DFT results

trigonal Hf2S3Se [No. 156], P dopant on a S site (PS) (site 3 of 3), 1 out of 12
functional: vdW-DF-cx
remark: doubtful: it includes the strain energy of another functional's geometry
substitution energy: 2.59 eV

m-ZrO2, Y dopant on a Zr site (YZr), 1 out of 8
functional: PBE
substitution energy: 2.25 eV

rhombohedral indium gallium telluride (InGaTe2) [No. 166], Zn dopant on a Ga site (ZnGa), 1 out of 7
functional: PET-MAD-S 1.6 (machine-learned potential)
substitution energy: -0.16 eV

D88 V5Si3, W dopant on a vanadium site (W_V) (8-fold site), 1 out of 20
functional: r2SCAN
remark: doubtful: it includes the strain energy of another functional's geometry
substitution energy: 1.07 eV

β-Si3N4 [P63/m], C substituting for N (site 2 of 2), 1 in 16
functional: PBEsol
remark: doubtful: it includes the strain energy of another functional's geometry
substitution energy: 3.71 eV

hexagonal vanadium niobium sulfide (VNbS4) [No. 187], W dopant on a Nb site (W_Nb), 1 out of 4
functional: MACE-MPA-0 (machine-learned potential)
remark: doubtful: it includes the strain energy of another functional's geometry
substitution energy: 0.48 eV

tetragonal La-Hg compound LaHg [No. 123], Al dopant on a Hg site (AlHg), +3% biaxial strain in the (001) plane, 1/16 doping
functional: r2SCAN
substitution energy: 0.40 eV

C15 LaRu2 [Fd-3m], Pt substituting for Ru, 1 in 16
functional: BLYP
remark: doubtful: it includes the strain energy of another functional's geometry
substitution energy: -1.69 eV